DFT results

CdZnS2 (space group R3m)
functional: PET-OMat-S (machine-learned potential)
formation energy: -0.70 eV per atom

Pb₂HfZrO₆ (space group Fm-3m)
functional: r2SCAN meta-GGA
formation energy: -2.77 eV per atom

VNiP (space group F-43m)
functional: SevenNet-l3i5 (machine-learned potential)
formation energy: -0.38 eV per atom

As₄Se₃S₃, two-dimensional (2D) nanosheet
functional: r²SCAN+rVV10
remark: doubtful: it includes the strain energy of another functional's geometry
formation energy: -0.07 eV per atom